DFT results

compound  symmetry  system  theory  remark  E$_{f}$ [eV per atom]  expt.
MgMnTe4  P21/c  -  SevenNet-0 (machine-learned potential)  -  -0.36  -
hexagonal Ge$_{2}$NiPd$_{2}$Pt  P$\bar{6}$m2, No. 187  -  r²SCAN  doubtful: it includes the strain energy of another functional's geometry  -0.30  -
rhombohedral MgO$_{8}$Tc$_{4}$  R$\bar{3}$m, No. 166  -  GGA-PBE  doubtful: it includes the strain energy of another functional's geometry  -1.44  -
hexagonal SZn  P6$_{3}$mc, No. 186  P63mc configuration 1 prior to optimization  GGA-PBEsol  doubtful: the k-mesh, or the interpolation on it, may be too coarse  -0.82  SZn (phase not stated): formation enthalpy = -202.9 kJ/mol (298 K)
rhombohedral Ge$_{5}$Pb$_{3}$Sn$_{2}$  R3m, No. 160  -  GGA-PBEsol  -  0.19  -
hexagonal Mo$_{2}$N$_{7}$W$_{5}$  P$\bar{6}$m2, No. 187  -  PET-OMat-S (machine-learned potential)  -  -0.27  -
InGa4Bi5  R3m  -  r²SCAN  doubtful: it includes the strain energy of another functional's geometry  -0.01  -
orthorhombic Ba$_{2}$FeO$_{6}$Sn  Cmmm, No. 65  -  GGA-PBE  -  -2.08  -
orthorhombic CoCu$_{2}$Ni  Imm2, No. 44  -  SevenNet-0 (machine-learned potential)  -  0.09  -
triclinic HfO$_{6}$SiSn  P1, No. 1  -  GGA-PBEsol  -  -2.56  -
monoclinic Ge$_{3}$Si$_{5}$Sn$_{4}$  Cm, No. 8  -  revPBE  -  0.19  -
monoclinic O$_{5}$TaV  C2/m, No. 12  -  GGA-PBE  -  -2.49  -